Calculations on Ag₂TiTe₃ [Cmc2₁] with PBE0 yield a calculated band gap of 1.6 eV.